First-principles data

We ran RPBE//rev-vdW-DF2 on the reaction Ir(MeCp)(cod)* → Ir(MeCp)* + cod* on Ir(211) precovered with 7.7 NH per nm² (1.82 nm² cell, cod: 1,5-cyclooctadiene) (remark: DFT didn't follow the whole path) and found that its TS energy vs. gas-phase reactant is 2.59 eV. When SiCl₄* dissociation to SiCl₃* + Cl* on the Ru/Si termination of CsCl-type RuSi(110), F-precovered at 12.3 nm⁻² (0.97 nm² of surface per periodic cell) is calculated with RPBE//rev-vdW-DF2 (remark: the layer has a lower arrangement that the search missed; the surface itself rearranges; counts from the reactant's rearranged layer; the top may be too high, as its layer is in a higher form than the reactant's; may include a further rebuilding of the surface; only an estimate, as no saddle converged; DFT didn't follow the whole path), the TS energy vs. gas-phase reactant is 5.50 eV. When the reaction SiHCl3* → SiHCl2* + Cl* on Si-terminated IrSi(011) (axes b < a < c) precovered with 7.6 Cl per nm² (1.57 nm² cell) is calculated with RPBE//rev-vdW-DF2 (remark: the layer rearranges into a higher form than its reference, and a lower one may exist), the TS energy vs. gas-phase reactant is 3.50 eV. We ran r2SCAN+rVV10//rev-vdW-DF2 on the reaction Al(CH3CH(CH2)CH3)3* → Al(CH3CH(CH2)CH3)2* + CH3CH(CH2)CH3* on Al-terminated θ-CuAl2(001) precovered with 5.5 I per nm² (1.83 nm² of surface per periodic cell) (remark: the same calculation in rev-vdW-DF2 missed its lab check on clean surfaces' barriers; the surface itself rearranges; the layer rearranges into a higher form than its reference, and a lower one may exist; the search may have missed a lower arrangement of the layer; only an estimate, as no saddle converged) and found that its TS energy vs. gas-phase reactant is 0.08 eV. We ran RPBE//rev-vdW-DF2 on the reaction N2H4* → NH2NH* + H* on Mo(321) precovered with 12.6 NH per nm² (1.11 nm² cell) (remark: any barrier to entering the layer is left out) and found that its TS energy vs. gas-phase reactant is 0.39 eV. When SiClI₃* dissociation to SiClI₂* + I* on the CoSi₂(110) surface exposing both Co and Si is calculated with RPBE//rev-vdW-DF2, the TS energy vs. gas-phase reactant is 0.32 eV. We ran RPBE//rev-vdW-DF2 on the reaction W(CH3)6* → W(CH2)(CH3)5* + H* on Si-terminated tetragonal WSi2(112) precovered with 4.8 CH3 per nm² (1.24 nm² cell) (remark: a lower path, on which other bonds change too, may exist) and found that its TS energy vs. gas-phase reactant is 3.11 eV. When *Ru(CH₂CHCHCH₂)(CO)₃ → *Ru(CH₂CHCHCH₂)(CO)₂ + *CO on Ru(0001) (CO precoverage 7.5 nm⁻²) (1.59 nm² of surface per periodic cell) is calculated with RPBE//rev-vdW-DF2 (remark: the saddle has no imaginary mode on a rigid slab; the top lies below the separated reactants or products), the TS energy vs. gas-phase reactant is 0.74 eV. When the reaction Co(acac)3* → Co(CH3C(O)CHC(CH2)O)(acac)2* + H* on Co/Si-terminated CoSi(100) precovered with 1.3 acac per nm² (1.56 nm² cell, acac: acetylacetonate) is calculated with rev-vdW-DF2 (remark: this method missed its lab check on clean surfaces' barriers; any barrier to entering the layer is left out), the TS energy vs. gas-phase reactant is -0.10 eV. When the reaction Rh(EtCp)(cod)* → Rh(cod)* + (EtCp)* on Rh(111) precovered with 7.6 O per nm² (1.57 nm² cell, cod: 1,5-cyclooctadiene) is calculated with optB88-vdW//rev-vdW-DF2 (remark: the same calculation in rev-vdW-DF2 missed its lab check on clean surfaces' barriers; the layer has a lower arrangement that the search missed; the layer rearranges into a higher form than its reference, and a lower one may exist; the search may have missed a lower arrangement of the layer; any barrier to entering the layer is left out; the saddle is mainly another motion than the bond's breaking), the TS energy vs. gas-phase reactant is -0.24 eV. We ran r2SCAN+rVV10//rev-vdW-DF2 on the splitting of surface-bound TaCl₅ into adsorbed TaCl₄ and one chlorine adatom on the silicon-terminated (10-12) face of TaSi₂ precovered with 13.8 hydrogen atoms per square nanometer (1.53 nm² of surface per periodic cell) (remark: the same calculation in rev-vdW-DF2 missed its lab check on clean surfaces' barriers; the surface itself rearranges; any barrier to entering the layer is left out) and found that its TS energy vs. gas-phase reactant is 0.00 eV. When the reaction AlCpI2* → AlCpI* + I* on Al/Rh-terminated RhAl(110) is calculated with optB88-vdW//rev-vdW-DF2 (remark: the same calculation in rev-vdW-DF2 missed its lab check), the TS energy vs. gas-phase reactant is -2.85 eV. We ran RPBE//rev-vdW-DF2 on the reaction TiCpCl3* → Ti(cyclo[CCHCHCHCH])Cl3* + H* on Al-terminated γ-TiAl(110) precovered with 7.3 Cl per nm² (1.37 nm² of surface per periodic cell) (remark: the surface itself rearranges; counts from the reactant's rearranged layer; the top may be too high, as its layer is in a higher form than the reactant's; the search may have missed a lower arrangement of the layer; may include a further rebuilding of the surface; the layer is metastable; any barrier to entering the layer is left out) and found that its TS energy vs. gas-phase reactant is 2.51 eV. When the splitting of surface-bound Si₂Cl₆ into adsorbed SiCl₂SiCl₃ and one chlorine adatom on the silicon-terminated (10-12) face of NbSi₂ precovered with 5.2 bromine atoms per square nanometer (1.53 nm² of surface per periodic cell) is calculated with optB88-vdW//rev-vdW-DF2 (remark: the same calculation in rev-vdW-DF2 missed its lab check on clean surfaces' barriers; DFT didn't follow the whole path), the TS energy vs. gas-phase reactant is 0.23 eV. We ran rev-vdW-DF2 on the decomposition of Si₂H₆* to SiH₃SiH₂* + H* over silicon-terminated tetragonal MoSi₂(112) with preadsorbed chlorine (4.8 atoms/nm²) (1.24 nm² of surface per periodic cell) (remark: this method missed its lab check on clean surfaces' barriers; the surface itself rearranges; the layer rearranges into a higher form than its reference, and a lower one may exist; any barrier to entering the layer is left out; only an estimate, as no saddle converged) and found that its TS energy vs. gas-phase reactant is 0.01 eV. We ran rev-vdW-DF2 on the reaction Ni(CH2CHCH2)(Cp)* → Ni(Cp)* + CH2CHCH2* on Ni-terminated δ-Ni2Si(100) (axes b < a < c) precovered with 3.8 Cl per nm² (1.05 nm² of surface per periodic cell) (remark: this method missed its lab check on clean surfaces' barriers; the barrier may be too high, as the path starts above the reactants' lowest state; the layer rearranges into a higher form than its reference, and a lower one may exist) and found that its TS energy vs. gas-phase reactant is -1.80 eV. We ran RPBE//rev-vdW-DF2 on the splitting of surface-bound Al(CH₃)₂Cl into adsorbed Al(CH₃)₂ and one chlorine adatom on the aluminum-terminated (110) face of Al₃Ta precovered with 15.1 fluorine atoms per square nanometer (1.4 nm² of surface per periodic cell) (remark: the layer has a lower arrangement that the search missed; the surface itself rearranges; counts from the reactant's rearranged layer; the search may have missed a lower arrangement of the layer; may include a further rebuilding of the surface; any barrier to entering the layer is left out) and found that its TS energy vs. gas-phase reactant is -0.87 eV. When the elementary step SiH₂Cl₂* → SiH₂Cl* + Cl* on NiSi(111) (Ni/Si termination) precovered with 1.9 ethylcyclopentadienyl (EtCp) per nm² (1.54 nm² of surface per periodic cell) is calculated with optB88-vdW//rev-vdW-DF2 (remark: the same calculation in rev-vdW-DF2 missed its lab check on clean surfaces' barriers; any barrier to entering the layer is left out; only an estimate, as no saddle converged), the TS energy vs. gas-phase reactant is -0.38 eV. When the dissociation of adsorbed SiBrI₃ into adsorbed SiI₃ and Br on Si/Ti-terminated C54 TiSi₂(131) (a < b < c setting) is calculated with RPBE//rev-vdW-DF2 (remark: it probably has a faster way to split; only an estimate, as no saddle converged; a reactant or product has no intact minimum), the TS energy vs. gas-phase reactant is -1.04 eV. We ran r2SCAN+rVV10//rev-vdW-DF2 on the decomposition of Al(C₂H₅)₃* to Al(C₂H₅)₂* + C₂H₅* on C₂H₅-covered Al/Co-terminated CoAl(110) at 4.4 C₂H₅/nm² (0.91 nm² of surface per periodic cell) (remark: the same calculation in rev-vdW-DF2 missed its lab check on clean surfaces' barriers; the layer rearranges into a higher form than its reference, and a lower one may exist; getting through the layer probably has a higher barrier; the slab's lower magnetic state isn't used) and found that its TS energy vs. gas-phase reactant is -0.24 eV. We ran r2SCAN+rVV10//rev-vdW-DF2 on the elementary step Al(CH₃)₂Cl* + * → Al(CH₃)₂* + Cl* on Co(0001) (remark: the same calculation in rev-vdW-DF2 missed its lab check; it probably has a faster way to split; only an estimate, as no saddle converged; a reactant or product has no intact minimum; further bonds break past the saddle) and found that its TS energy vs. gas-phase reactant is -0.27 eV. We ran rev-vdW-DF2 on the reaction SiH3N(CH3)2* → SiH2N(CH3)2* + H* on Si-terminated PtSi(011) (axes b < a < c) precovered with 3.8 CH2CHCH2 per nm² (1.58 nm² of surface per periodic cell) (remark: this method missed its lab check on clean surfaces' barriers; any barrier to entering the layer is left out) and found that its TS energy vs. gas-phase reactant is -0.05 eV. When the reaction AlCl3* → AlCl2* + Cl* on Al-terminated Al3Ti(110) precovered with 15.0 F per nm² (1.4 nm² cell) is calculated with RPBE//rev-vdW-DF2 (remark: the saddle has no imaginary mode on a rigid slab; the surface itself rearranges; counts from the reactant's rearranged layer; may include a further rebuilding of the surface; any barrier to entering the layer is left out), the TS energy vs. gas-phase reactant is 0.12 eV. When the splitting of surface-bound MoCl₄ into adsorbed MoCl₃ and one chlorine adatom on the silicon-terminated (110) face of Mo₃Si precovered with 14.8 hydrogen atoms per square nanometer (1.35 nm² of surface per periodic cell) is calculated with RPBE//rev-vdW-DF2 (remark: the saddle has no imaginary mode on a rigid slab; the layer rearranges into a higher form than its reference, and a lower one may exist), the TS energy vs. gas-phase reactant is -0.56 eV and the ΔE_TS relative to the clean surface (gas-phase reference for both) is 0.70 eV.